Relaxed structures from a DFT study of HfB2 (P6/mmm); AlB2-type structure, in shear on (0001) along [2-1-10]

They can include metastable forms, forms that only their symmetry keeps from distorting, and reference structures, such as a clean host or a free molecule. Many lattices were held, and may come from another functional.

The crystal (HfB2), relaxed in r2SCAN with its shear strain held at 1.4% and its other strains free:
{"group": "C2/m", "cell": {"a": 3.136, "b": 5.432, "c": 3.484, "beta": 90.8}, "sites": [["B", "4h", 0, 0.3333, 0.5], ["Hf", "2a", 0, 0, 0]]}

The crystal (HfB2), relaxed in r2SCAN with its shear strain held at 3.5% and its other strains free:
{"group": "C2/m", "cell": {"a": 3.137, "b": 5.43, "c": 3.491, "beta": 92.0}, "sites": [["B", "4h", 0, 0.3333, 0.5], ["Hf", "2a", 0, 0, 0]]}

The crystal (HfB2), relaxed in r2SCAN with its shear strain held at 7% and its other strains free:
{"group": "C2/m", "cell": {"a": 3.137, "b": 5.426, "c": 3.514, "beta": 93.98}, "sites": [["B", "4h", 0, 0.3332, 0.5], ["Hf", "2a", 0, 0, 0]]}

The crystal (HfB2), relaxed in r2SCAN with its shear strain held at 10.5% and its other strains free:
{"group": "C2/m", "cell": {"a": 3.138, "b": 5.42, "c": 3.553, "beta": 95.91}, "sites": [["B", "4h", 0, 0.333, 0.5], ["Hf", "2a", 0, 0, 0]]}

The crystal (HfB2), relaxed in r2SCAN with its shear strain held at 14% and its other strains free:
{"group": "C2/m", "cell": {"a": 3.138, "b": 5.411, "c": 3.607, "beta": 97.77}, "sites": [["B", "4h", 0, 0.3327, 0.5], ["Hf", "2a", 0, 0, 0]]}

The crystal (HfB2), relaxed in r2SCAN with its shear strain held at 17.5% and its other strains free:
{"group": "C2/m", "cell": {"a": 3.138, "b": 5.402, "c": 3.673, "beta": 99.55}, "sites": [["B", "4h", 0, 0.3324, 0.5], ["Hf", "2a", 0, 0, 0]]}

The crystal (HfB2), relaxed in r2SCAN with its shear strain held at 21% and its other strains free:
{"group": "C2/m", "cell": {"a": 3.137, "b": 5.389, "c": 3.752, "beta": 101.24}, "sites": [["B", "4h", 0, 0.3321, 0.5], ["Hf", "2a", 0, 0, 0]]}

The crystal (HfB2), relaxed in r2SCAN with its shear strain held at 24.5% and its other strains free:
{"group": "C2/m", "cell": {"a": 3.134, "b": 5.376, "c": 3.84, "beta": 102.84}, "sites": [["B", "4h", 0, 0.3318, 0.5], ["Hf", "2a", 0, 0, 0]]}

The crystal (HfB2), relaxed in r2SCAN with its shear strain held at 31.5% and its other strains free:
{"group": "C2/m", "cell": {"a": 3.131, "b": 5.346, "c": 4.031, "beta": 105.79}, "sites": [["B", "4h", 0, 0.3311, 0.5], ["Hf", "2a", 0, 0, 0]]}

The crystal (HfB2), relaxed in r2SCAN with its shear strain held at 35% and its other strains free:
{"group": "C2/m", "cell": {"a": 3.131, "b": 5.33, "c": 4.129, "beta": 107.17}, "sites": [["B", "4h", 0, 0.3304, 0.5], ["Hf", "2a", 0, 0, 0]]}

The crystal (HfB2), relaxed in r2SCAN with its shear strain held at 28% and its other strains free:
{"group": "C2/m", "cell": {"a": 3.132, "b": 5.361, "c": 3.934, "beta": 104.35}, "sites": [["B", "4h", 0, 0.3315, 0.5], ["Hf", "2a", 0, 0, 0]]}

The crystal (HfB2), relaxed in PBEsol with its shear strain held at 1.4% and its other strains free:
{"group": "C2/m", "cell": {"a": 3.129, "b": 5.419, "c": 3.456, "beta": 90.8}, "sites": [["B", "4h", 0, 0.3333, 0.5], ["Hf", "2a", 0, 0, 0]]}

The crystal (HfB2), relaxed in PBEsol with its shear strain held at 3.5% and its other strains free:
{"group": "C2/m", "cell": {"a": 3.129, "b": 5.417, "c": 3.462, "beta": 92.0}, "sites": [["B", "4h", 0, 0.3333, 0.5], ["Hf", "2a", 0, 0, 0]]}

The crystal (HfB2), relaxed in PBEsol with its shear strain held at 7% and its other strains free:
{"group": "C2/m", "cell": {"a": 3.129, "b": 5.413, "c": 3.487, "beta": 93.98}, "sites": [["B", "4h", 0, 0.3331, 0.5], ["Hf", "2a", 0, 0, 0]]}

The crystal (HfB2), relaxed in PBEsol with its shear strain held at 10.5% and its other strains free:
{"group": "C2/m", "cell": {"a": 3.129, "b": 5.406, "c": 3.524, "beta": 95.91}, "sites": [["B", "4h", 0, 0.3329, 0.5], ["Hf", "2a", 0, 0, 0]]}

The crystal (HfB2), relaxed in PBEsol with its shear strain held at 14% and its other strains free:
{"group": "C2/m", "cell": {"a": 3.129, "b": 5.396, "c": 3.578, "beta": 97.77}, "sites": [["B", "4h", 0, 0.3325, 0.5], ["Hf", "2a", 0, 0, 0]]}

The crystal (HfB2), relaxed in PBEsol with its shear strain held at 17.5% and its other strains free:
{"group": "C2/m", "cell": {"a": 3.128, "b": 5.386, "c": 3.644, "beta": 99.55}, "sites": [["B", "4h", 0, 0.3321, 0.5], ["Hf", "2a", 0, 0, 0]]}

The crystal (HfB2), relaxed in PBEsol with its shear strain held at 21% and its other strains free:
{"group": "C2/m", "cell": {"a": 3.126, "b": 5.372, "c": 3.723, "beta": 101.24}, "sites": [["B", "4h", 0, 0.3318, 0.5], ["Hf", "2a", 0, 0, 0]]}

The crystal (HfB2), relaxed in PBEsol with its shear strain held at 24.5% and its other strains free:
{"group": "C2/m", "cell": {"a": 3.122, "b": 5.354, "c": 3.815, "beta": 102.82}, "sites": [["B", "4h", 0, 0.3315, 0.5], ["Hf", "2a", 0, 0, 0]]}

The crystal (HfB2), relaxed in PBEsol with its shear strain held at 31.5% and its other strains free:
{"group": "C2/m", "cell": {"a": 3.117, "b": 5.32, "c": 4.008, "beta": 105.75}, "sites": [["B", "4h", 0, 0.3308, 0.5], ["Hf", "2a", 0, 0, 0]]}

The crystal (HfB2), relaxed in PBEsol with its shear strain held at 28% and its other strains free:
{"group": "C2/m", "cell": {"a": 3.119, "b": 5.338, "c": 3.908, "beta": 104.33}, "sites": [["B", "4h", 0, 0.3312, 0.5], ["Hf", "2a", 0, 0, 0]]}

The crystal (HfB2), relaxed in RPBE with its shear strain held at 1.4% and its other strains free:
{"group": "C2/m", "cell": {"a": 3.163, "b": 5.478, "c": 3.515, "beta": 90.8}, "sites": [["B", "4h", 0, 0.3333, 0.5], ["Hf", "2a", 0, 0, 0]]}

The crystal (HfB2), relaxed in RPBE with its shear strain held at 3.5% and its other strains free:
{"group": "C2/m", "cell": {"a": 3.163, "b": 5.476, "c": 3.521, "beta": 92.0}, "sites": [["B", "4h", 0, 0.3333, 0.5], ["Hf", "2a", 0, 0, 0]]}

The crystal (HfB2), relaxed in RPBE with its shear strain held at 7% and its other strains free:
{"group": "C2/m", "cell": {"a": 3.163, "b": 5.472, "c": 3.545, "beta": 93.98}, "sites": [["B", "4h", 0, 0.3332, 0.5], ["Hf", "2a", 0, 0, 0]]}

The crystal (HfB2), relaxed in RPBE with its shear strain held at 10.5% and its other strains free:
{"group": "C2/m", "cell": {"a": 3.165, "b": 5.465, "c": 3.584, "beta": 95.91}, "sites": [["B", "4h", 0, 0.333, 0.5], ["Hf", "2a", 0, 0, 0]]}

The crystal (HfB2), relaxed in RPBE with its shear strain held at 14% and its other strains free:
{"group": "C2/m", "cell": {"a": 3.165, "b": 5.456, "c": 3.639, "beta": 97.77}, "sites": [["B", "4h", 0, 0.3327, 0.5], ["Hf", "2a", 0, 0, 0]]}

The crystal (HfB2), relaxed in RPBE with its shear strain held at 17.5% and its other strains free:
{"group": "C2/m", "cell": {"a": 3.165, "b": 5.446, "c": 3.706, "beta": 99.55}, "sites": [["B", "4h", 0, 0.3323, 0.5], ["Hf", "2a", 0, 0, 0]]}

The crystal (HfB2), relaxed in RPBE with its shear strain held at 21% and its other strains free:
{"group": "C2/m", "cell": {"a": 3.163, "b": 5.433, "c": 3.787, "beta": 101.23}, "sites": [["B", "4h", 0, 0.332, 0.5], ["Hf", "2a", 0, 0, 0]]}

The crystal (HfB2), relaxed in RPBE with its shear strain held at 24.5% and its other strains free:
{"group": "C2/m", "cell": {"a": 3.161, "b": 5.418, "c": 3.877, "beta": 102.83}, "sites": [["B", "4h", 0, 0.3317, 0.5], ["Hf", "2a", 0, 0, 0]]}

The crystal (HfB2), relaxed in RPBE with its shear strain held at 31.5% and its other strains free:
{"group": "C2/m", "cell": {"a": 3.158, "b": 5.387, "c": 4.073, "beta": 105.77}, "sites": [["B", "4h", 0, 0.3311, 0.5], ["Hf", "2a", 0, 0, 0]]}

The crystal (HfB2), relaxed in RPBE with its shear strain held at 35% and its other strains free:
{"group": "C2/m", "cell": {"a": 3.159, "b": 5.371, "c": 4.172, "beta": 107.14}, "sites": [["B", "4h", 0, 0.3304, 0.5], ["Hf", "2a", 0, 0, 0]]}

The crystal (HfB2), relaxed in RPBE with its shear strain held at 28% and its other strains free:
{"group": "C2/m", "cell": {"a": 3.159, "b": 5.403, "c": 3.973, "beta": 104.33}, "sites": [["B", "4h", 0, 0.3314, 0.5], ["Hf", "2a", 0, 0, 0]]}
